Calculations on a Ru atom (bonded to 10 C) of gaseous (2,4-dimethylpentadienyl)(ethylcyclopentadienyl)ruthenium (Ru(EtCp)(dmpd)) (isolated molecule) with RPBE ΔSCF on r²SCAN+rVV10 geometries (remark: its lab check passed, but lacked some of these elements; less sure for a transition metal in a compound) yield a core-level Ru 3d5/2 binding-energy shift (relative to Ru bonded to 10 C in gaseous RuCp2) of -0.16 eV. Calculations on an isolated pair of neutral S and Pb atoms (lowest electronic state found, relative to the separate atoms) with scalar-relativistic r²SCAN (remark: not checked against measurements) yield an interatomic potential energy U(r) at r = 0.7 Å of 645.1 eV, an interatomic potential energy U(r) at r = 0.8 Å of 391.4 eV and an interatomic potential energy U(r) at r = 0.9 Å of 242.7 eV. With ωB97M-V//ωB97X-D3(BJ), we obtain for the gas-phase dissociation AsOF3⁺ → AsOF2⁺ + F (remark: not checked against measurements) a dissociation energy (T = 0 K) of 3.19 eV. Calculations on a H_i center in 4H-SiC (P6_3mc) (4H polytype, charge +1, Cs symmetry, local vibrational mode: the highest of 3, mainly a stretch of C-H) with DFT-r2SCAN yield a vibrational frequency in the harmonic approximation of 2770 1/cm, an ω_harm (defect H → D) of 2039 1/cm and a harmonic frequency with ¹³C replacing one ¹²C atom 1.11 Å from the defect's H of 2762 1/cm. With scalar-relativistic Hartree-Fock, we obtain for an isolated pair of neutral Mg and Mn atoms (lowest electronic state found, relative to the separate atoms) (remark: not checked against measurements) an interatomic potential energy U(r) at r = 1 Å of 66.53 eV, an interatomic potential energy U(r) at r = 1.1 Å of 44.28 eV, an interatomic potential energy U(r) at r = 1.2 Å of 30.55 eV, an interatomic potential energy U(r) at r = 1.3 Å of 21.68 eV, an interatomic potential energy U(r) at r = 1.4 Å of 16.04 eV and an interatomic potential energy U(r) at r = 1.5 Å of 12.24 eV. With LAK ΔSCF on r²SCAN geometries, we obtain for an In atom (with a share of the trapped electrons; neighbours O at 2.18, 2.20, 2.25 and 2.29 Å; nearest metal In at 2.93 Å; 4.2 Å from the defect) at interstitial H (charge -1; as a hydroxyl; nearest metals In at 2.6 Å, In at 2.7 Å, In at 3.0 Å, In at 3.2 Å and In at 3.2 Å) in glassy In2O3 (remark: not checked against measurements; a learned potential made the glass; it may ionize in a larger cell; metals trap two of the electrons, and in HSE06 such forms are almost never as stable as charge +1; includes a lasting rearrangement of the glass; without the cell's charged background, about 0.2 eV higher per unit of positive charge) an In 3d core-level binding energy shift relative to the In average in the defect-free film of -0.28 eV. Calculations on amorphous In-Ga mixed oxide with a molar In-to-Ga ratio of 1:1 (defect-free) with LAK on r²SCAN geometries (remark: such values missed their lab check; a learned potential made the glass) yield a mean size of the quadrupole coupling C_Q of ⁷¹Ga (highest of 4 quenched samples) of 17.6 MHz and a scatter (1σ) of the mean size of the quadrupole coupling C_Q of ⁷¹Ga (over 4 quenched samples) of 1.0 MHz. With rev-vdW-DF2, we obtain for Mo(PF2)(PF3)2 adsorbed on Mo(110) a shortest bond between an Mo atom of the adsorbate and an Mo atom of the surface of 2.49 angstrom, a nearest-neighbour P_ads–Mo_surf distance of 2.40 angstrom, a nearest-neighbour F_ads–Mo_surf distance of 2.43 angstrom, a max. Mo-P bond length (adsorbate) of 2.88 angstrom, a max. F-P bond length (adsorbate) of 1.76 angstrom and a r(Mo–F) within the adsorbate of 2.34 angstrom. Calculations on the gas-phase silylation Mo((CH3)3CN)2(N(CH3)2)2 + SiH4 → Mo((CH3)3CN)2(N(CH3)2)(SiH3) + HN(CH3)2 with transition-state theory with Eckart tunneling on PW6B95-D3(BJ)//ωB97X-D3(BJ) (remark: not checked against measurements) yield a log10 of the bimolecular rate constant in cm³/(molecule·s) at 100 °C (high-pressure limit) of -31.8, a log10 of the bimolecular rate constant in cm³/(molecule·s) at 200 °C (high-pressure limit) of -28.0, a log10 of the bimolecular rate constant in cm³/(molecule·s) at 300 °C (high-pressure limit) of -25.5 and a log10 of the bimolecular rate constant in cm³/(molecule·s) at 400 °C (high-pressure limit) of -23.7. Calculations on interstitial F at the coincidence interface of RuAl(110) with Si-terminated 3C-SiC(111) (most stable interstitial site, one solute atom per 1.64 nm², matched at 13:20 surface cells, rotated by 16.1°, SiC strained by 0.8% and -1.3%) with DFT-r2SCAN (remark: not checked against measurements; an idealized interface, with no sites tried inside the SiC; the host has moments that may be an artifact) yield an energy change on segregation from an interstitial site in bulk RuAl (negative if energetically favourable) of -3.12 eV. With DFT-PBEsol, we obtain for a rutile cell of 16 TiO2 formula units with 2 Ti replaced with Al and 1 O atom removed (lowest arrangement found, (101) film strained 50% of the way to the lattice of SnO2, space group P1) (remark: not checked against measurements; the rutile cell can't hold a distortion that may lower it; for one orientation of the dopants) an energy of the strained cell relative to the stress-free cell of 34.5 meV per formula unit, an average in-plane stress (tensile positive) of 6.7 GPa, an in-plane epitaxial strain applied through basal lattice constant a (positive for tension) of 2.06 % and an in-plane film strain due to the mismatch in c (positive if tensile) of 4.75 %. With HSE06 on r²SCAN geometries, we obtain for a Zn atom (bonded to 5 O; 2.15 Å from the defect) at an O vacancy holding two H (charge +2; as one H on metal and a hydroxyl; the missing O was bonded to 1 In and 3 Zn; nearest metals Zn at 1.7 Å, Zn at 2.2 Å, Zn at 2.2 Å, In at 2.5 Å and Zn at 3.0 Å) in amorphous In-Ga-Zn oxide (In:Ga:Zn = 2:1:3) (remark: such values missed their lab check; a learned potential made the glass) a nuclear quadrupole coupling constant C_Q of ⁶⁷Zn of -24.8 MHz. With DFT-HSE06, we obtain for vacancy-compensated Nd-doped Pca2₁ HfO2, Nd on 6.25% of cation sites and vacancies on 1.56% of O sites (stress-free, one quasi-random Hf30Nd2O63 cell, single domain, axis 1 the long one and 3 along the polarization as counted from fluorite) (remark: not checked against measurements) a piezoelectric tensor element e33 of -1.37 C/m², a piezoelectric tensor element e31 of -1.84 C/m², a piezoelectric tensor element e32 of -1.46 C/m², a piezoelectric tensor element e15 of -0.35 C/m² and a piezoelectric tensor element e24 of 0.49 C/m². Calculations on the Si + As system (two neutral atoms in free space) (lowest electronic state found, positive if the As end is positive) with scalar-relativistic r²SCAN yield a dipole moment with the atoms 1.8 Å apart of -0.93 D and a dipole moment with the atoms 2 Å apart of -1.04 D. Calculations on the precursor complex for the gas-phase AlH(CH3)2 + SiH2 → Al(SiH3)(CH3)2 insertion (singlet) with r²SCAN-D4//ωB97X-D3(BJ) (remark: not checked against measurements) yield an enthalpy relative to the separated reactants at 298 K of -161.0 kJ/mol. With ωB97X-D3(BJ), we obtain for gaseous HfCl(OEt)⁺ (doublet, cation of: chloro(ethoxo)hafnium) a zero-point vibrational energy (ZPVE) of 1.960 eV.